Calculated properties

[DFT (PBE)] B1 CaSe(001), 5.9 Å thick film: VBM depth below vacuum = 4.94 eV
[DFT (LDA)] CdI2-type MgCl₂, freestanding sheet, 1-layer: VBM depth below vacuum = 8.85 eV
[HSEsol] rhombohedral ordered Mg₀.₇₅Zn₀.₂₅O(11-20) (R-3m, rhombohedral), 6.0 Å thick film: VBM depth below vacuum = 5.69 eV
[hybrid DFT (HSE06)] rhombohedral ordered PbS₀.₅Se₀.₅(11-20) (R-3m, rhombohedral), 4.2 Å thick film: VBM depth below vacuum = 5.24 eV
[DFT (PBE)] GaAlNP (R3m), (11-20) surface, 3.5 Å film: VBM depth below vacuum = 4.81 eV
[DFT (r2SCAN)] tetragonal MgTaNbO₆(100) (P-42₁m, tetragonal), 4.7 Å thick film: VBM depth below vacuum = 8.28 eV
[HSE06@PBE] monoclinic ZnSiO₃(100) (C2/m, monoclinic), 11.8 Å thick film: VBM depth below vacuum = 7.79 eV
[DFT (r2SCAN)] Sb₂Se₃, I incorporated on the Se sublattice (site 1 of 3) in a sheet, 16.7% I substitution (remark: doubtful): VBM depth below vacuum = 4.68 eV